Calculated properties

Q: What does r²SCAN+rVV10 give for the reaction HfCl4 → HfCl3* + Cl* at a full inhibitor layer of butylamine (bound by BuNH2 + OH* → C4H10N* + H2O; 4.2 per nm²), less one molecule per cell, on amorphous HfO2 with 6.7 OH per nm² (1.19 nm² cell) (remark: not checked against measurements; one patch of a glass that a learned potential made)?
A: The reaction energy (from the separated reactants to the adsorbed products) is -1.85 eV.

Task: estimate the optB88-vdW//rev-vdW-DF2 result for SiI2CH3(ads) → CH3(ads) + SiI2(ads) on Si-terminated t-WSi2(112) (remark: not checked against measurements; a pose with a barely broken bond is lower).
Answer: reaction energy (each species adsorbed separately) -0.24 eV

Task: estimate the optB88-vdW//r²SCAN+rVV10 result for the reaction O-H* + BCl3 → O-BCl2* + HCl on methylated amorphous SiO2 with 2.8 Si-CH3/nm² and 1.4 OH/nm² (model of SiOCH) (1.45 nm² cell) (remark: not checked against measurements; one patch of a glass that a learned potential made; the slab may have a lower form).
Answer: reaction energy (from the separated reactants to the adsorbed products) -0.92 eV, reaction energy (from the separated reactants to the separated products) -0.74 eV and desorption energy of the gaseous product 0.18 eV

Task: estimate the rev-vdW-DF2 result for CHNC(CH3)NC(a) → CNC(CH3)NC(a) + H(a) on the Ru(10-15) facet (remark: not checked against measurements).
Answer: reaction energy (each species adsorbed separately) -0.46 eV